D023-vanadium trialuminide by r²SCAN → g(EF) 0.49 per eV per atom
TiFeNiGa (F-43m) by r²SCAN → g(EF) 0.43 per eV per atom
Ti₂Ir₅Si (Pbam) by r²SCAN → g(EF) 0.27 per eV per atom
Mg₂Al₇ (P-31m) by r²SCAN → g(EF) 0.38 per eV per atom
MoNiIr (Imm2) by r²SCAN → g(EF) 0.70 per eV per atom
NiV₂Te₄ (C2/m) by r²SCAN → g(EF) 0.29 per eV per atom
Ti₄Cr₄Si₇ (I4/mmm) by r²SCAN → g(EF) 0.56 per eV per atom
Y₃RuGe₃ (C2/m) by r²SCAN → g(EF) 0.42 per eV per atom
CrTi₄Se₈ (C2/m) by r²SCAN → g(EF) 0.37 per eV per atom
La2Ga2Si (C2/m) by r²SCAN → g(EF) 0.60 per eV per atom
NbPS (Immm) by r²SCAN → g(EF) 0.46 per eV per atom
CaIrIn₂Al₂ (Pmma) by r²SCAN → g(EF) 0.20 per eV per atom